Relaxed structures from a DFT study of the etch step Cl2(g) → Cl (on 1 O and 1 Zn) + Cl (on 2 Zn), with the surface's Zn-O formed, and Zn-O parted (Cl2 breaking its Cl-Cl bond) on bare wurtzite ZnO(10-10)

They can include metastable forms, forms that only their symmetry keeps from distorting, and reference structures, such as a clean host or a free molecule. Many lattices were held, and may come from another functional. Learned potentials proposed many of the starting structures, and made any amorphous part.

A slab (2 Cl, 64 O and 64 Zn atoms), relaxed in r2SCAN+rVV10 with the first 64 atoms held:
130
Lattice="12.9027 0 0 0 10.3924 0 0 0 25" pbc="T T F"
O 1.611 1.972 6
O 4.837 1.972 6
O 8.062 1.972 6
O 11.288 1.972 6
O 1.611 7.168 6
O 4.837 7.168 6
O 8.062 7.168 6
O 11.288 7.168 6
Zn 1.607 0.163 6.344
Zn 4.833 0.163 6.344
Zn 8.059 0.163 6.344
Zn 11.284 0.163 6.344
Zn 1.607 5.359 6.344
Zn 4.833 5.359 6.344
Zn 8.059 5.359 6.344
Zn 11.284 5.359 6.344
Zn 3.224 2.578 6.815
Zn 6.45 2.578 6.815
Zn 9.675 2.578 6.815
Zn 12.901 2.578 6.815
Zn 3.224 7.774 6.815
Zn 6.45 7.774 6.815
Zn 9.675 7.774 6.815
Zn 12.901 7.774 6.815
O 3.22 4.541 6.964
O 6.446 4.541 6.964
O 9.671 4.541 6.964
O 12.897 4.541 6.964
O 3.22 9.737 6.964
O 6.446 9.737 6.964
O 9.671 9.737 6.964
O 12.897 9.737 6.964
O 0.003 1.941 8.765
O 3.228 1.941 8.765
O 6.454 1.941 8.765
O 9.68 1.941 8.765
O 0.003 7.137 8.765
O 3.228 7.137 8.765
O 6.454 7.137 8.765
O 9.68 7.137 8.765
Zn -0.001 5.179 8.878
Zn 3.225 5.179 8.878
Zn 6.45 5.179 8.878
Zn 9.676 5.179 8.878
Zn -0.001 10.376 8.878
Zn 3.225 10.376 8.878
Zn 6.45 10.376 8.878
Zn 9.676 10.376 8.878
Zn 1.616 2.556 9.675
Zn 4.841 2.556 9.675
Zn 8.067 2.556 9.675
Zn 11.293 2.556 9.675
Zn 1.616 7.752 9.675
Zn 4.841 7.752 9.675
Zn 8.067 7.752 9.675
Zn 11.293 7.752 9.675
O 1.612 4.53 9.758
O 4.838 4.53 9.758
O 8.064 4.53 9.758
O 11.289 4.53 9.758
O 1.612 9.726 9.758
O 4.838 9.726 9.758
O 8.064 9.726 9.758
O 11.289 9.726 9.758
O 1.597 1.921 11.536
O 4.864 1.916 11.543
O 11.303 1.943 11.596
O 8.036 1.954 11.595
Zn 1.597 5.181 11.617
Zn 4.883 5.183 11.617
Zn 11.267 5.177 11.622
O 8.074 7.127 11.569
O 1.604 7.153 11.568
O 4.841 7.157 11.57
O 11.315 7.156 11.576
Zn 4.863 10.341 11.641
Zn 1.63 10.353 11.631
Zn 11.283 10.359 11.638
Zn 8.063 5.142 11.652
Zn 8.062 10.368 11.65
Zn 3.234 2.575 12.393
O 3.233 4.539 12.436
Zn 0.041 2.547 12.51
Zn 9.668 2.587 12.463
O 12.889 4.51 12.488
Zn 0.027 7.803 12.506
Zn 3.209 7.778 12.486
Zn 6.463 7.774 12.471
Zn 9.686 7.772 12.462
Zn 6.404 2.567 12.552
O 6.455 4.535 12.568
O 9.686 4.551 12.575
O 3.231 9.74 12.563
O 6.462 9.74 12.591
O 9.681 9.738 12.57
O 0.012 9.778 12.591
O 3.163 2.001 14.234
Zn 3.396 5.038 14.32
O 3.283 7.06 14.331
Zn 3.346 0.086 14.42
O 9.653 1.936 14.385
Zn 12.76 5.069 14.364
O 6.453 7.118 14.379
O 9.704 7.147 14.389
O 12.862 7.091 14.364
Zn 12.857 0.072 14.457
O 6.351 1.95 14.481
O 0.121 2.038 14.491
Zn 6.451 5.133 14.532
Zn 9.678 5.17 14.533
Zn 6.458 10.377 14.548
Zn 9.664 10.36 14.52
Zn 8.008 2.739 15.016
Zn 11.285 2.687 15.026
Zn 4.827 7.938 14.996
Zn 8.062 7.931 14.999
Zn 11.317 7.992 15.006
O 1.62 4.83 15.21
O 1.648 9.755 15.241
O 4.865 4.5 15.335
O 8.077 4.556 15.347
Zn 1.636 6.857 15.297
O 4.823 9.749 15.348
O 11.319 9.811 15.349
Zn 4.692 2.616 15.387
Zn 1.743 2.852 15.358
O 11.27 4.51 15.371
O 8.069 9.744 15.356
Cl 1.662 8.837 16.645
Cl 3.081 2.253 17.16

A slab (2 Cl, 64 O and 64 Zn atoms), relaxed in r2SCAN+rVV10 with the first 64 atoms held:
130
Lattice="12.9027 0 0 0 10.3924 0 0 0 25" pbc="T T F"
O 1.611 1.972 6
O 4.837 1.972 6
O 8.062 1.972 6
O 11.288 1.972 6
O 1.611 7.168 6
O 4.837 7.168 6
O 8.062 7.168 6
O 11.288 7.168 6
Zn 1.607 0.163 6.344
Zn 4.833 0.163 6.344
Zn 8.059 0.163 6.344
Zn 11.284 0.163 6.344
Zn 1.607 5.359 6.344
Zn 4.833 5.359 6.344
Zn 8.059 5.359 6.344
Zn 11.284 5.359 6.344
Zn 3.224 2.578 6.815
Zn 6.45 2.578 6.815
Zn 9.675 2.578 6.815
Zn 12.901 2.578 6.815
Zn 3.224 7.774 6.815
Zn 6.45 7.774 6.815
Zn 9.675 7.774 6.815
Zn 12.901 7.774 6.815
O 3.22 4.541 6.964
O 6.446 4.541 6.964
O 9.671 4.541 6.964
O 12.897 4.541 6.964
O 3.22 9.737 6.964
O 6.446 9.737 6.964
O 9.671 9.737 6.964
O 12.897 9.737 6.964
O 0.003 1.941 8.765
O 3.228 1.941 8.765
O 6.454 1.941 8.765
O 9.68 1.941 8.765
O 0.003 7.137 8.765
O 3.228 7.137 8.765
O 6.454 7.137 8.765
O 9.68 7.137 8.765
Zn -0.001 5.179 8.878
Zn 3.225 5.179 8.878
Zn 6.45 5.179 8.878
Zn 9.676 5.179 8.878
Zn -0.001 10.376 8.878
Zn 3.225 10.376 8.878
Zn 6.45 10.376 8.878
Zn 9.676 10.376 8.878
Zn 1.616 2.556 9.675
Zn 4.841 2.556 9.675
Zn 8.067 2.556 9.675
Zn 11.293 2.556 9.675
Zn 1.616 7.752 9.675
Zn 4.841 7.752 9.675
Zn 8.067 7.752 9.675
Zn 11.293 7.752 9.675
O 1.612 4.53 9.758
O 4.838 4.53 9.758
O 8.064 4.53 9.758
O 11.289 4.53 9.758
O 1.612 9.726 9.758
O 4.838 9.726 9.758
O 8.064 9.726 9.758
O 11.289 9.726 9.758
O 1.623 1.934 11.559
O 4.835 1.938 11.566
O 8.077 1.932 11.565
O 11.317 1.937 11.566
Zn 4.857 5.149 11.645
Zn 8.08 5.149 11.645
Zn 11.3 5.148 11.645
Zn 1.627 5.151 11.643
O 1.628 7.129 11.562
O 4.855 7.129 11.564
O 8.08 7.128 11.562
O 11.303 7.128 11.564
Zn 8.081 10.348 11.649
Zn 1.628 10.357 11.635
Zn 4.855 10.357 11.64
Zn 11.305 10.356 11.64
Zn 6.469 7.781 12.445
Zn 9.692 7.779 12.447
Zn 0.03 2.598 12.474
Zn 3.218 2.598 12.471
Zn 6.456 2.569 12.451
Zn 9.697 2.571 12.451
Zn 0.015 7.75 12.457
Zn 3.241 7.753 12.456
O 0.02 9.716 12.549
O 6.467 4.531 12.557
O 9.689 4.532 12.56
O 0.012 4.558 12.563
O 3.24 4.558 12.562
O 3.235 9.719 12.55
O 6.462 9.741 12.567
O 9.696 9.739 12.568
Zn 3.298 0 14.446
O 0.017 1.948 14.358
O 3.247 1.95 14.353
O 6.458 1.938 14.371
O 9.702 1.937 14.371
O 0.038 7.133 14.388
O 3.222 7.134 14.387
O 6.473 7.134 14.357
O 9.692 7.131 14.359
Zn 12.87 10.389 14.443
Zn 0.043 5.139 14.528
Zn 3.209 5.141 14.526
Zn 6.47 5.166 14.504
Zn 9.69 5.163 14.51
Zn 6.463 10.365 14.528
Zn 9.701 10.365 14.53
Zn 8.081 2.748 14.985
Zn 4.847 2.777 14.995
Zn 11.317 2.767 14.997
Zn 4.858 7.926 14.996
Zn 11.306 7.928 14.997
Zn 1.631 7.959 15.018
Zn 8.084 7.953 14.986
Zn 1.634 2.628 15.241
O 1.627 4.491 15.342
O 4.852 4.591 15.331
O 8.078 4.561 15.331
O 11.307 4.582 15.336
O 4.846 9.74 15.34
O 11.32 9.742 15.338
O 1.631 9.811 15.3
O 8.081 9.763 15.341
Cl 1.665 0.884 17.036
Cl 1.713 2.361 18.546

A slab (2 Cl, 64 O and 64 Zn atoms), relaxed in r2SCAN+rVV10 with the first 64 atoms held:
130
Lattice="12.9027 0 0 0 10.3924 0 0 0 25" pbc="T T F"
O 1.611 1.972 6
O 4.837 1.972 6
O 8.062 1.972 6
O 11.288 1.972 6
O 1.611 7.168 6
O 4.837 7.168 6
O 8.062 7.168 6
O 11.288 7.168 6
Zn 1.607 0.163 6.344
Zn 4.833 0.163 6.344
Zn 8.059 0.163 6.344
Zn 11.284 0.163 6.344
Zn 1.607 5.359 6.344
Zn 4.833 5.359 6.344
Zn 8.059 5.359 6.344
Zn 11.284 5.359 6.344
Zn 3.224 2.578 6.815
Zn 6.45 2.578 6.815
Zn 9.675 2.578 6.815
Zn 12.901 2.578 6.815
Zn 3.224 7.774 6.815
Zn 6.45 7.774 6.815
Zn 9.675 7.774 6.815
Zn 12.901 7.774 6.815
O 3.22 4.541 6.964
O 6.446 4.541 6.964
O 9.671 4.541 6.964
O 12.897 4.541 6.964
O 3.22 9.737 6.964
O 6.446 9.737 6.964
O 9.671 9.737 6.964
O 12.897 9.737 6.964
O 0.003 1.941 8.765
O 3.228 1.941 8.765
O 6.454 1.941 8.765
O 9.68 1.941 8.765
O 0.003 7.137 8.765
O 3.228 7.137 8.765
O 6.454 7.137 8.765
O 9.68 7.137 8.765
Zn -0.001 5.179 8.878
Zn 3.225 5.179 8.878
Zn 6.45 5.179 8.878
Zn 9.676 5.179 8.878
Zn -0.001 10.376 8.878
Zn 3.225 10.376 8.878
Zn 6.45 10.376 8.878
Zn 9.676 10.376 8.878
Zn 1.616 2.556 9.675
Zn 4.841 2.556 9.675
Zn 8.067 2.556 9.675
Zn 11.293 2.556 9.675
Zn 1.616 7.752 9.675
Zn 4.841 7.752 9.675
Zn 8.067 7.752 9.675
Zn 11.293 7.752 9.675
O 1.612 4.53 9.758
O 4.838 4.53 9.758
O 8.064 4.53 9.758
O 11.289 4.53 9.758
O 1.612 9.726 9.758
O 4.838 9.726 9.758
O 8.064 9.726 9.758
O 11.289 9.726 9.758
O 11.284 1.924 11.549
O 1.617 1.948 11.562
O 4.832 1.943 11.577
O 8.093 1.945 11.585
Zn 8.073 5.141 11.646
Zn 1.636 5.157 11.636
Zn 4.854 5.156 11.643
Zn 11.268 5.153 11.641
O 1.64 7.137 11.563
O 4.845 7.139 11.57
O 8.065 7.124 11.557
O 11.284 7.134 11.563
Zn 1.631 10.377 11.624
Zn 4.852 10.362 11.641
Zn 8.077 10.364 11.648
Zn 11.287 10.35 11.634
Zn 12.883 2.628 12.43
Zn 0.01 7.732 12.437
Zn 6.465 7.786 12.448
Zn 9.669 7.782 12.448
Zn 3.21 2.599 12.48
Zn 6.465 2.574 12.458
Zn 9.72 2.553 12.539
O 0.006 4.584 12.521
Zn 3.24 7.772 12.467
O 0.027 9.7 12.515
O 6.456 4.536 12.56
O 9.673 4.518 12.553
O 3.24 4.56 12.566
O 3.225 9.741 12.58
O 6.456 9.748 12.572
O 9.685 9.743 12.574
Zn 12.811 0.018 14.35
O 12.863 1.962 14.263
O 9.653 7.097 14.343
O 6.454 1.948 14.384
O 3.223 1.959 14.393
O 0.023 7.119 14.368
O 6.461 7.14 14.36
O 3.213 7.162 14.404
Zn 3.326 0.021 14.464
O 9.758 1.957 14.465
Zn 0.004 5.108 14.486
Zn 9.678 5.116 14.503
Zn 3.205 5.155 14.522
Zn 6.467 5.169 14.504
Zn 6.47 10.375 14.532
Zn 9.703 10.383 14.54
Zn 8.1 2.731 15.013
Zn 4.844 2.794 14.998
Zn 1.592 7.9 15.038
Zn 4.861 7.937 15.011
Zn 11.268 7.873 14.968
Zn 8.078 7.954 14.991
Zn 1.552 2.657 15.136
O 1.611 4.513 15.316
O 8.057 4.55 15.339
O 4.84 4.607 15.335
O 11.293 4.58 15.306
O 11.325 9.688 15.286
O 8.083 9.764 15.344
Zn 11.376 2.694 15.365
O 1.664 9.776 15.351
O 4.854 9.75 15.364
Cl 0.895 0.645 16.716
Cl 12.323 2.275 17.557

A slab (2 Cl, 64 O and 64 Zn atoms), relaxed in r2SCAN+rVV10 with the first 64 atoms held:
130
Lattice="12.9027 0 0 0 10.3924 0 0 0 25" pbc="T T F"
O 1.611 1.972 6
O 4.837 1.972 6
O 8.062 1.972 6
O 11.288 1.972 6
O 1.611 7.168 6
O 4.837 7.168 6
O 8.062 7.168 6
O 11.288 7.168 6
Zn 1.607 0.163 6.344
Zn 4.833 0.163 6.344
Zn 8.059 0.163 6.344
Zn 11.284 0.163 6.344
Zn 1.607 5.359 6.344
Zn 4.833 5.359 6.344
Zn 8.059 5.359 6.344
Zn 11.284 5.359 6.344
Zn 3.224 2.578 6.815
Zn 6.45 2.578 6.815
Zn 9.675 2.578 6.815
Zn 12.901 2.578 6.815
Zn 3.224 7.774 6.815
Zn 6.45 7.774 6.815
Zn 9.675 7.774 6.815
Zn 12.901 7.774 6.815
O 3.22 4.541 6.964
O 6.446 4.541 6.964
O 9.671 4.541 6.964
O 12.897 4.541 6.964
O 3.22 9.737 6.964
O 6.446 9.737 6.964
O 9.671 9.737 6.964
O 12.897 9.737 6.964
O 0.003 1.941 8.765
O 3.228 1.941 8.765
O 6.454 1.941 8.765
O 9.68 1.941 8.765
O 0.003 7.137 8.765
O 3.228 7.137 8.765
O 6.454 7.137 8.765
O 9.68 7.137 8.765
Zn -0.001 5.179 8.878
Zn 3.225 5.179 8.878
Zn 6.45 5.179 8.878
Zn 9.676 5.179 8.878
Zn -0.001 10.376 8.878
Zn 3.225 10.376 8.878
Zn 6.45 10.376 8.878
Zn 9.676 10.376 8.878
Zn 1.616 2.556 9.675
Zn 4.841 2.556 9.675
Zn 8.067 2.556 9.675
Zn 11.293 2.556 9.675
Zn 1.616 7.752 9.675
Zn 4.841 7.752 9.675
Zn 8.067 7.752 9.675
Zn 11.293 7.752 9.675
O 1.612 4.53 9.758
O 4.838 4.53 9.758
O 8.064 4.53 9.758
O 11.289 4.53 9.758
O 1.612 9.726 9.758
O 4.838 9.726 9.758
O 8.064 9.726 9.758
O 11.289 9.726 9.758
O 1.627 1.935 11.563
O 4.854 1.937 11.564
O 8.079 1.936 11.566
O 11.304 1.937 11.564
Zn 1.627 5.155 11.641
Zn 4.86 5.152 11.643
Zn 8.079 5.15 11.648
Zn 11.295 5.152 11.642
O 1.627 7.13 11.562
O 4.856 7.128 11.562
O 8.079 7.127 11.563
O 11.301 7.129 11.563
Zn 1.627 10.352 11.644
Zn 4.858 10.354 11.644
Zn 8.08 10.351 11.646
Zn 11.302 10.353 11.644
Zn 0.013 7.778 12.444
Zn 3.243 7.779 12.443
Zn 0.018 2.58 12.456
Zn 3.238 2.58 12.454
Zn 6.466 2.579 12.458
Zn 9.693 2.578 12.459
Zn 6.468 7.778 12.451
Zn 9.69 7.778 12.452
O 0.011 4.543 12.553
O 3.24 4.543 12.554
O 6.465 4.54 12.57
O 9.689 4.54 12.571
O 0.012 9.737 12.556
O 3.242 9.737 12.553
O 6.467 9.738 12.564
O 9.691 9.738 12.565
O 0.005 1.945 14.36
O 3.255 1.946 14.358
O 6.467 1.943 14.374
O 9.694 1.943 14.375
O 0.017 7.136 14.361
O 3.239 7.136 14.359
O 6.467 7.137 14.366
O 9.691 7.136 14.367
Zn 3.262 5.171 14.483
Zn 6.465 5.172 14.524
Zn 9.685 5.171 14.524
Zn 12.885 5.171 14.482
Zn 0.003 10.369 14.506
Zn 3.248 10.37 14.499
Zn 6.465 10.369 14.519
Zn 9.689 10.369 14.52
Zn 4.858 2.759 15.013
Zn 8.081 2.757 15.004
Zn 11.306 2.757 15.015
Zn 1.629 7.967 14.978
Zn 4.854 7.953 14.992
Zn 8.08 7.956 14.995
Zn 11.306 7.953 14.994
Zn 1.631 2.653 15.079
O 1.622 4.563 15.263
O 4.849 4.574 15.347
O 8.075 4.569 15.35
O 11.301 4.573 15.349
O 1.627 9.78 15.318
O 4.851 9.764 15.335
O 8.076 9.767 15.341
O 11.301 9.763 15.339
Cl 1.628 3.494 17.372
Cl 1.632 2.318 19.101
